Simulation summary

K2Al2S3Te (C2), on the lattice of Ag2Al2S3Te
functional: PBEsol+D3(BJ)
computed smallest direct gap: 3.063 eV

BiLi2O6Ta (R3, No. 146), +1.5% shear strain between [0001] and [11-20]
functional: HSE06
computed smallest direct gap: 3.161 eV
median energy of the optical transitions: 7.526 eV

Zn3HgSe2Te2 (Amm2), on the lattice of Cd3HgSe2Te2
functional: r2SCAN
computed smallest direct gap: 0.335 eV

PtS6Zr2 (P-31m, No. 162), +2% biaxial strain in the (0001) plane, other dimensions held
functional: rev-vdW-DF2
computed smallest direct gap: 1.258 eV